formula	symmetry	case	theory	remark	result
Y3Pt2Au3	P31m	Gd substituting for Y, 1 in 9	HISS	-	N(E) within ~0.4 eV of E_F 0.449 states/eV per atom; spin polarization near the Fermi level 1.99 %; net μ_spin per cell 7.316 Bohr magnetons; largest atomic spin magnetic moment 7.093 Bohr magnetons
Sc2PdAg	P4/mmm	-	HSE06 hybrid DFT	-	theoretical energy band gap 0.00 eV
SnGe3SeSTe2	#6	-	r2SCAN meta-GGA	-	direction-averaged hole mass m_h (harmonic mean) 0.053 m0
Ag2Ga2SSe3(100)	#5	5.4-Å-thick slab	rev-vdW-DF2	-	ionization potential (IP) 5.90 eV
yttrium ruthenium cobalt silicide (Y2Ru3CoSi4)	#115	Co_{Ru}[0] (site 3 of 3), 30 atoms/cell	r2SCAN+rVV10	-	N(E) within ~0.4 eV of E_F 0.421 states/eV per atom
iron silicide (Fe5Si)	#65	(010) face, 11.8-Å-thick slab	GGA-PBEsol	-	N(E) within ~0.2 eV of E_F 0.946 states/eV per atom; spin polarization near the Fermi level 9.26 %; largest atomic spin magnetic moment 2.409 Bohr magnetons
intermetallic V2Rh3(010)	#71	3.6-Å-thick slab	HSE06 hybrid DFT	-	theoretical energy band gap 0.00 eV
VFe4Ga3	I4/mmm	neutral Ga-on-Fe antisite, 32-atom cell	GGA-PBEsol	-	mean outward relaxation of the nearest neighbours around the defect 0.101 angstrom; largest host-atom relaxation distance 0.116 angstrom
ReOF2	-	2D form	GGA-PBEsol	-	work function 6.94 eV
magnesium mercury sulfide (Mg2HgS3)	#43	(010) face, 18.2-Å-thick slab	r2SCAN meta-GGA	-	surface formation energy 0.47 J/m²
magnesium scandium gold silicide (MgScAu2Si2)	#38	Al_{Si}, 1-in-8 replacement	r2SCAN meta-GGA	-	substitution energy E_sub 0.17 eV
intermetallic NiAu3	#123	Ag_{Au} (next to 12 Au), 1-in-24 replacement	OFR2	doubtful: it includes the strain energy of another functional's geometry	substitution energy E_sub -0.18 eV
Sc2SiTe(10-10)	#166	3.4-Å-thick slab	r2SCAN+SOC	doubtful: it includes the strain energy of another functional's geometry	surface formation energy 1.29 J/m²
intermetallic LaSc5Zn4	#123	-	GGA-PBEsol	-	volume 20.1 A^3/atom
HgZn3S3Se(11-20)	#160	3.9-Å-thick slab	HISS	-	theoretical energy band gap 3.56 eV
platinum sulfide (PtS)	#131	Si_{S}, 1-in-16 replacement	optB86b-vdW	doubtful: it includes the strain energy of another functional's geometry	substitution energy E_sub 1.78 eV
intermetallic ZrV4Ru5(110)	#123	4.2-Å-thick slab	r2SCAN meta-GGA	doubtful	N(E) within ~0.2 eV of E_F 1.008 states/eV per atom
gallium oxide (Ga2O3)	#194	F_{i}[0], 40-atom cell, O-rich growth conditions	GGA-PBEsol	-	formation energy 1.48 eV
zirconium nickel silicide (ZrNi6Si4)	#187	Sn_{Si} (6-fold site), 1-in-12 replacement	BEEF-vdW	-	substitution energy E_sub 1.68 eV
titanium tantalum aluminum carbide (TiTa5Al2C4)	#164	Vac_{Al}[0], 48 atoms/cell	r2SCAN meta-GGA	-	N(E) within ~0.4 eV of E_F 0.312 states/eV per atom
yttrium scandium gallium nitride (Y2Sc2GaN5)	#166	Vac_{Y}[0], pure-element reservoirs, 30-atom supercell	MACE-MPA-0 (machine-learned potential)	-	formation energy 6.41 eV
titanium nickel carbide (TiNiC)	#189	Ti_{Ni}[0], 27 atoms/cell	r2SCAN meta-GGA	-	mean outward relaxation of the nearest neighbours around the defect 0.016 angstrom; largest host-atom relaxation distance 0.122 angstrom
intermetallic MgAu2Sn(110)	#225	9.5-Å-thick slab	MVS	-	N(E) within ~0.2 eV of E_F 0.330 states/eV per atom
intermetallic Ru3Ni(11-20)	#187	6.7-Å-thick slab	HSE06 hybrid DFT	-	work function 4.43 eV
rutile GeO2	#136	vanadium atom occupying a Ge lattice site, 1-in-8 replacement	r2SCAN+D3(BJ)	-	net μ_spin per cell 1 Bohr magnetons; largest atomic spin magnetic moment 0.870 Bohr magnetons
Ag2Cu3F8	C2/m	(110) surface, 10.2 Å film	r2SCAN meta-GGA	-	surface formation energy 0.28 J/m²
iron aluminum silicide (Fe3Al2Si3)	#2	C_{Si} (7-fold site), with 4.17% carbon	HSE06 hybrid DFT	-	a 4.507 angstrom; b 6.247 angstrom; unit-cell edge length c 7.338 angstrom; avg. dopant–NN distance (7 neighbors) 2.275 angstrom; relative change in volume per atom -0.797 %
intermetallic La2IrPt3Ga4	#21	-	r2SCAN+SOC	-	N(E) within ~0.4 eV of E_F 0.516 states/eV per atom
lead tin selenide (Pb3SnSe4)	#2	Sn_{Se}[0] (next to 5 Pb and 1 Sn), 32 atoms/cell	r2SCAN meta-GGA	-	mean outward relaxation of the nearest neighbours around the defect -0.008 angstrom; largest host-atom relaxation distance 0.184 angstrom
nickel gallium selenide (Ni5GaSe2)	#139	2D form, 2-layer stack	HISS	-	theoretical energy band gap 0.00 eV
strontium vanadium oxide (SrV2O6)	#15	-	r2SCAN-L	doubtful: it includes the strain energy of another functional's geometry	ΔE_f -2.75 eV atom⁻¹
intermetallic TiNi4Cu3(100)	#139	3.6-Å-thick slab	GGA-PBEsol	-	surface formation energy 2.25 J/m²